Simulation summary

According to PBEsol on HSE06 geometries, the Sc_Mg–Ti_Mg pair in magnesium oxide (charge +1, spin 1, about C2v symmetry, nucleus: O with 1 Sc at 2.13 Å and 5 Mg at 2.13 Å, 4.65 Å from the atom with the most spin, mean of 2 alike) has a ¹⁷O A_iso of 0.21 MHz, an anisotropic ¹⁷O hyperfine coupling constant b (A∥ = a + 2b) of -0.46 MHz, a ¹⁷O nuclear quadrupole coupling e²Qq/h of -0.24 MHz and an atomic spin population (Voronoi partitioning) of 0.009 electrons.
At the DD-PBE0 on HSE06 geometries level, the Si_Al–Zn_Al pair in corundum (alumina) (charge -1, spin 1/2, about C1 symmetry, nucleus: O with 3 Al at 1.79 to 1.91 Å, 2.36 Å from the atom with the most spin) (remark: this charge is never the stable one) shows a ¹⁷O A_iso of -113 MHz, an anisotropic ¹⁷O hyperfine coupling constant b (A∥ = a + 2b) of -13.8 MHz, a ¹⁷O nuclear quadrupole coupling e²Qq/h of 2.65 MHz and an atomic spin population (Voronoi partitioning) of 0.100 electrons.
According to HSE06, Cd on Ti's site in tetragonal SrTiO3 (I4/mcm) (charge -1, spin 1/2, about C1 symmetry, nucleus: O with 2 Ti at 2.02 to 2.09 Å, 1 O at 2.24 Å and 2 Sr at 2.64 to 2.80 Å, with the most spin) (remark: this charge is never the stable one; some of the distortion may be the host's own) has a ¹⁷O A_iso of -57.9 MHz, an anisotropic ¹⁷O hyperfine coupling constant b (A∥ = a + 2b) of -78.8 MHz, a ¹⁷O nuclear quadrupole coupling e²Qq/h of -7.91 MHz, a nuclear quadrupole coupling asymmetry η of 0.32, an atomic spin population (Voronoi partitioning) of 0.499 electrons and a spin-up minus spin-down s occupation in the atom's PAW sphere of 0.011 electrons.
According to PBEsol on HSE06 geometries, the N_O–N_O pair in HZO (No. 7) (polar orthorhombic phase, Hf and Zr in alternate (001) planes, charge +3, spin 1/2, on the O site with 2 Hf and 1 Zr at a mean 2.11 Å and the O site with 2 Hf and 2 Zr at a mean 2.19 Å, about C1 symmetry, nucleus: O with 2 Zr at 2.14 to 2.31 Å and 2 Hf at 2.19 Å, 4.39 Å from the atom with the most spin) has a ¹⁷O A_iso of -3.07 MHz, an anisotropic ¹⁷O hyperfine coupling constant b (A∥ = a + 2b) of -1.43 MHz, a ¹⁷O nuclear quadrupole coupling e²Qq/h of -0.69 MHz and an atomic spin population (Voronoi partitioning) of 0.009 electrons.
According to r2SCAN on HSE06 geometries, C on O's site next to a vacancy of O in HfO2 (Pca21) (charge +3, spin 1/2, on the O site with 3 Hf at a mean 2.10 Å and the O site with 4 Hf at a mean 2.18 Å, about C1 symmetry, nucleus: O with 4 Hf at 2.12 to 2.32 Å, 2.77 Å from the atom with the most spin) (remark: the electron may be partly the host's own; in a test radical the isotropic part was over 25% off the all-electron value) has a ¹⁷O A_iso of -17.0 MHz and an anisotropic ¹⁷O hyperfine coupling constant b (A∥ = a + 2b) of -5.20 MHz.
At the HSE06 level, the C_O–Ca_Zr pair in baddeleyite (zirconia) (charge -1, spin 1/2, on the O site with 3 Zr at a mean 2.09 Å, about C1 symmetry, nucleus: O with 4 Zr at 2.12 to 2.27 Å, 2.7 Å from the atom with the most spin) shows a ¹⁷O A_iso of -6.36 MHz, an anisotropic ¹⁷O hyperfine coupling constant b (A∥ = a + 2b) of -2.00 MHz, a ¹⁷O nuclear quadrupole coupling e²Qq/h of -0.83 MHz, a nuclear quadrupole coupling asymmetry η of 0.35, an atomic spin population (Voronoi partitioning) of 0.014 electrons and a spin-up minus spin-down s occupation in the atom's PAW sphere of 0.001 electrons.
At the r2SCAN on HSE06 geometries level, a Bi_Hf center in hafnon (hafnium silicate) (charge 0, spin 1/2, about D2d symmetry, nucleus: O with 1 Si at 1.62 Å and 2 Hf at 2.09 to 2.29 Å, 4.57 Å from the atom with the most spin, mean of 4 alike) (remark: in a test radical the isotropic part was over 25% off the all-electron value) shows a ¹⁷O A_iso of -6.75 MHz and an anisotropic ¹⁷O hyperfine coupling constant b (A∥ = a + 2b) of -3.10 MHz.
According to HSE06, Co on La's site in hexagonal La2O3 (P-3m1) (charge +2, spin 3, about Cs symmetry, nucleus: O with 1 Co at 1.79 Å and 3 La at 2.61 to 2.77 Å, 1.79 Å from the atom with the most spin) (remark: a lower, rearranged state exists) has a ¹⁷O A_iso of -11.7 MHz, an anisotropic ¹⁷O hyperfine coupling constant b (A∥ = a + 2b) of 1.87 MHz, a ¹⁷O nuclear quadrupole coupling e²Qq/h of 2.20 MHz, a nuclear quadrupole coupling asymmetry η of 0.58, an atomic spin population (Voronoi partitioning) of 0.451 electrons and a spin-up minus spin-down s occupation in the atom's PAW sphere of 0.011 electrons.
At the r2SCAN on HSE06 geometries level, the N_O–P_Si pair in zirconium silicate (No. 141) (charge +1, spin 1/2, about Cs symmetry, nucleus: O with 1 P at 1.54 Å and 2 Zr at 2.24 to 2.37 Å, 2.65 Å from the atom with the most spin, mean of 2 alike) (remark: in a test radical the isotropic part was over 25% off the all-electron value) shows a ¹⁷O A_iso of -4.22 MHz and an anisotropic ¹⁷O hyperfine coupling constant b (A∥ = a + 2b) of -6.22 MHz.
According to HSE06, the Ge_Si–S_O pair in α-quartz silica (No. 154) (charge -1, spin 1/2, about C1 symmetry, nucleus: O with 1 Si at 1.59 Å and 1 Ge at 1.84 Å, 1.84 Å from the atom with the most spin) (remark: a lower, rearranged state exists) has a ¹⁷O A_iso of -126 MHz, an anisotropic ¹⁷O hyperfine coupling constant b (A∥ = a + 2b) of -24.1 MHz, a ¹⁷O nuclear quadrupole coupling e²Qq/h of -4.51 MHz, a nuclear quadrupole coupling asymmetry η of 0.82, an atomic spin population (Voronoi partitioning) of 0.150 electrons and a spin-up minus spin-down s occupation in the atom's PAW sphere of 0.014 electrons.
At the HSE06 level, the Li_Zn–N_O pair in zinc oxide (charge -1, spin 1/2, about C3v symmetry, nucleus: O with 4 Zn at 1.95 to 1.99 Å, 3.28 Å from the atom with the most spin, mean of 6 alike) shows a ¹⁷O A_iso of 2.09 MHz, an anisotropic ¹⁷O hyperfine coupling constant b (A∥ = a + 2b) of -0.14 MHz, a ¹⁷O nuclear quadrupole coupling e²Qq/h of 0.45 MHz, a nuclear quadrupole coupling asymmetry η of 0.78, an atomic spin population (Voronoi partitioning) of -0.002 electrons and a spin-up minus spin-down p occupation in the atom's PAW sphere of -0.001 electrons.
According to HSE06, a Cd_Ga center in beta-gallium oxide (charge 0, spin 1/2, on the Ga site with 6 O at a mean 2.00 Å, about C1 symmetry, nucleus: O with 3 Ga at 1.85 to 2.05 Å and 1 Cd at 2.21 Å, 3.07 Å from the atom with the most spin) has a ¹⁷O A_iso of -5.03 MHz, an anisotropic ¹⁷O hyperfine coupling constant b (A∥ = a + 2b) of -8.22 MHz, a ¹⁷O nuclear quadrupole coupling e²Qq/h of -2.73 MHz, a nuclear quadrupole coupling asymmetry η of 0.69, an atomic spin population (Voronoi partitioning) of 0.046 electrons and a spin-up minus spin-down s occupation in the atom's PAW sphere of 0.001 electrons.
According to r2SCAN on HSE06 geometries, a Rh_Ti center in rutile (titanium dioxide) (charge +2, spin 3/2, about C2 symmetry, nucleus: O with 3 Ti at 1.94 to 1.99 Å, 3.44 Å from the atom with the most spin, mean of 2 alike) (remark: the ground state is unsure; in a test radical the isotropic part was over 25% off the all-electron value) has a ¹⁷O A_iso of -2.20 MHz and an anisotropic ¹⁷O hyperfine coupling constant b (A∥ = a + 2b) of -2.25 MHz.